At the r2SCAN shifted to the HSE06 gap level, Ra2CmOsO6 (Fm-3m) shows an absorption coefficient at 589 nm from direct transitions of 0.00 per μm and a theoretical maximum power conversion efficiency of a 0.5 μm thick solar cell from direct absorption of 7.5 %.
According to r2SCAN+U shifted to the HSE06 gap, strontium chromium titanium oxide (Sr2CrTiO6) (C2/m) has an absorption coefficient at 589 nm from direct transitions of 2.3 per μm and a theoretical maximum power conversion efficiency of a 0.5 μm thick solar cell from direct absorption of 27.7 %.